Calculated properties

| formula | symmetry | functional | range-separation parameter μ [Å⁻¹] |
|---|---|---|---|
| chalcopyrite-type CuPN2 | - | a fit to the RPA's screening (on r2SCAN's bands) | 1.50 |
| Lu2O2(CO3) | Cmcm | a fit to the RPA's screening (on r2SCAN's bands) | 1.48 |
| ZnSiN2 | I-42d | a fit to the RPA's screening (on r2SCAN's bands) | 1.47 |
| ZnHfN2 | P3m1 | a fit to the RPA's screening (on r2SCAN's bands) | 1.46 |
| SrLaAlTiO6 | F-43m | a fit to the RPA's screening (on r2SCAN's bands) | 1.48 |
| LiGe6(BF4)N6F6 | P21 | a fit to the RPA's screening (on r2SCAN's bands) | 1.29 |
| IrAsTe | P213 | a fit to the RPA's screening (on r2SCAN's bands) | 1.38 |
| BaWS4 | Pnna | a fit to the RPA's screening (on r2SCAN's bands) | 1.21 |
| K3BaSrBi3S8 | R-3m | a fit to the RPA's screening (on r2SCAN's bands) | 1.20 |
| Ca3Cd2As2S2 | R-3m | a fit to the RPA's screening (on r2SCAN's bands) | 1.24 |
| BaSrCaMgSi2O8 | P3m1 | a fit to the RPA's screening (on r2SCAN's bands) | 1.43 |
| ilmenite MgSnO3 | - | a fit to the RPA's screening (on r2SCAN's bands) | 1.44 |
| Li3Ca2PN4 | P21/m | a fit to the RPA's screening (on r2SCAN's bands) | 1.36 |
| GeSi4C5 | P63mc | a fit to the RPA's screening (on r2SCAN's bands) | 1.42 |
| W3TeF16 | P1 | a fit to the RPA's screening (on r2SCAN's bands) | 1.29 |
| MgBeTe2 | I-42d | a fit to the RPA's screening (on r2SCAN's bands) | 1.15 |
| Ga2S3 | I-42d | a fit to the RPA's screening (on r2SCAN's bands) | 1.25 |
| double perovskite Sr2AlTaO6 | - | a fit to the RPA's screening (on r2SCAN's bands) | 1.47 |
| CuAlTeS | Pmc21 | a fit to the RPA's screening (on r2SCAN's bands) | 1.23 |
| HgAl2F6 | Fd-3m | a fit to the RPA's screening (on r2SCAN's bands) | 1.35 |
| Sc3AlO6 | R-3 | a fit to the RPA's screening (on r2SCAN's bands) | 1.45 |
| KAc3GeTe3 | I4132 | a fit to the RPA's screening (on r2SCAN's bands) | 1.16 |
| TiSn4Ge3O12 | I-42d | a fit to the RPA's screening (on r2SCAN's bands) | 1.26 |
| Mg3ZnIn8S16 | P2/m | a fit to the RPA's screening (on r2SCAN's bands) | 1.25 |
| Pb2ZrTiO8 | P2/c | a fit to the RPA's screening (on r2SCAN's bands) | 1.38 |
| LiGeB6 | Cmce | a fit to the RPA's screening (on r2SCAN's bands) | 1.39 |
| La2SiO4Te | Pbcm | a fit to the RPA's screening (on r2SCAN's bands) | 1.33 |
| YVO4 | I41/amd | a fit to the RPA's screening (on r2SCAN's bands) | 1.39 |
| Mg2Hg7Se2S7 | Imm2 | a fit to the RPA's screening (on r2SCAN's bands) | 1.18 |
| MgZnO2 | Pna21 | a fit to the RPA's screening (on r2SCAN's bands) | 1.36 |
| Cu2GaBTe4 | I-4 | a fit to the RPA's screening (on r2SCAN's bands) | 1.22 |
| Sr3LaAlNb4SiO14 | P21 | a fit to the RPA's screening (on r2SCAN's bands) | 1.34 |